DFT results

Crystal	Case	Method	Transition-state interatomic distance of the Si–Ge bond made in the reaction [angstrom]	Transition-state interatomic distance of the H–Ge bond made in the reaction [angstrom]	TS bond length of the Si–H bond that is cleaved [angstrom]	Lower bound on the imaginary vibrational wavenumber of the transition state [cm^-1]
otherwise H-covered Si(001) with a (2×1) reconstruction	reaction Si3H8(g) → SiH(SiH3)2* + H* (dissociative adsorption) at the two atoms of one dimer (bare Ge and bare Ge), 2.36 nm² cell	r2SCAN+rVV10	2.91	1.69	1.73	117
otherwise H-terminated Ge(110)	reaction Si3H8(g) → SiH(SiH3)2* + H* (dissociative adsorption) at two bonded surface atoms (bare Ge and bare Ge), 1.36 nm² cell	r2SCAN+rVV10	2.96	1.71	1.72	162